Computed values

Ga2SrTe4 (I422) by r2SCAN and r2SCAN+rVV10 => refractive index for light polarized perpendicular to the c axis 2.729, index of refraction for c-polarized light 3.208
ZnTiO3 (Cmc21) by r²SCAN => refractive index for light polarized along the a axis 2.441, n_b 2.284, index of refraction for c-polarized light 2.300
SiO2 (I-42d) by r²SCAN => refractive index for light polarized perpendicular to the c axis 1.465, index of refraction for c-polarized light 1.468 [experiment: SiO2 (quartz, P3121): refractive index 1.46 (single crystal, at 4300 nm, in the basal plane), refractive index 1.5533 (single crystal, at 589.3 nm, along c, 298 K, relative to air)]
Al2Cs2As2O7 (Imm2) by r²SCAN => refractive index for light polarized along the a axis 1.690, n_b 1.642, index of refraction for c-polarized light 1.679
InAlSe3 (Cmc21) by r2SCAN and r2SCAN+rVV10 => refractive index for light polarized along the a axis 2.679, n_b 2.403, index of refraction for c-polarized light 2.689
Mg3Se2S (Cc) by r²SCAN => refractive index n for polarisation along θ = 78° from z, φ = 180° from x 2.023, n_b 2.024, refractive index n for polarisation along θ = 12° from z, φ = 0° from x 2.024
YInSeS (P-6m2) by r²SCAN => refractive index for light polarized perpendicular to the c axis 2.799, index of refraction for c-polarized light 2.972
SrAg2GeSeS3 (P1) by r²SCAN => refractive index n for polarisation along θ = 86° from z, φ = −133° from x 2.369, refractive index n for polarisation along θ = 52° from z, φ = 134° from x 2.548, refractive index n for polarisation along θ = 39° from z, φ = −38° from x 2.629